DFT results

- PbTaVS<sub>6</sub> (lead tantalum vanadium sulfide), ultrathin sheet: r²SCAN electron affinity χ 5.6 eV
- Ge4S7Se [R3m]: PBEsol density 4.215 g cm⁻³, mean nearest-neighbour distance 2.419 Å, a-axis length 6.949 Å, c-axis lattice parameter 16.79 Å, mean distance between the germanium site and the 6 closest atoms 2.430 Å
- intermetallic Co<sub>2</sub>PtNi [C2/m], ε<sub>biax</sub> = +2.4% in the (001) plane: PBE DOS near E<sub>F</sub> (about ±0.2 eV) 1.116 states/eV per atom, average v<sub>F</sub> 2.991 10⁵ m/s, spin polarization near E<sub>F</sub> -67.39 %, largest single-site spin moment (m<sub>max</sub>) 1.844 Bohr magnetons
- CSi<sub>3</sub>O<sub>8</sub> [P3m1]: SevenNet-0 (machine-learned potential) lowest zone-center optical phonon frequency (negative if imaginary) -196.9 cm⁻¹
- ordered Ba<sub>0.5</sub>Ca<sub>0.5</sub>NbO<sub>3</sub> [P4/mmm]: LDA (remark: doubtful) DOS near E<sub>F</sub> (about ±0.2 eV) 0.247 states/eV per atom
- Na<sub>3</sub>BN<sub>2</sub> [P2<sub>1</sub>/c]: rev-vdW-DF2 hole eff. mass (directional harmonic avg.) 3.140 mₑ
- LaLuO3 [Pnma]: SevenNet-l3i5 (machine-learned potential) V/N 15 Å3/atom
- SbBP<sub>2</sub> [P3m1]: r²SCAN V/N 18 Å3/atom